DFT results

r2SCAN+rVV10//rev-vdW-DF2 predicts that atomic H adsorbed on Ru(0001) precovered with 3.1 Me-amd per nm² (1.59 nm² cell, Me-amd: N,N'-dimethylacetamidinate) (remark: the same calculation in rev-vdW-DF2 missed its lab check on clean surfaces; the clean surface's cell may differ in width) has an E_ads − E_ads(clean surface), positive if weaker of 0.03 eV.

r2SCAN+rVV10//rev-vdW-DF2 predicts that CH2 adsorbed on (111)-oriented iridium after prior adsorption of 1.9 C₅H₅ groups per nm² (1.61 nm² cell) (remark: the same calculation in rev-vdW-DF2 missed its lab check on clean surfaces; an adsorbed state may be short-lived; the layer has a lower arrangement that the search missed; the clean surface's cell may differ in width) has an E_ads − E_ads(clean surface), positive if weaker of 0.09 eV.

optB88-vdW//rev-vdW-DF2 gives Rh(C2H4)2(acac)* on Rh(111) with 7.6 pre-adsorbed CO* per nm² (1.57 nm² cell, acac: acetylacetonate) (remark: the same calculation in rev-vdW-DF2 missed its lab check on clean surfaces; it may split as it lands) an E_ads − E_ads(clean surface), positive if weaker of 0.63 eV.

r2SCAN+rVV10//rev-vdW-DF2 predicts that AlH(CH3)2 adsorbed on Al/Sc-terminated Al3Sc(111) precovered with 2.5 (MeCp) per nm² (2.03 nm² cell) (remark: the same calculation in rev-vdW-DF2 missed its lab check on clean surfaces; the surface itself rearranges; the layer rearranges into a higher form than its reference, and a lower one may exist; an adsorbed state may be short-lived; may include a further rebuilding of the surface; the clean surface's cell may differ in width) has an E_ads − E_ads(clean surface), positive if weaker of 0.43 eV.